| Compound | Case | Method | Remark | Isotropic 33S hyperfine parameter at the most spin-polarized atom in charge state +3 [MHz] |
|---|---|---|---|---|
| model 2 of the a-SiO₂/a-InGaZnO₄ interface with a nearby O vacancy and added S | 1.3 Å into the a-InGaZnO₄ from interface 2 | HSE06 hybrid DFT | one site in one model; its depth differs with its charge; this method missed its lab check | 74.6 |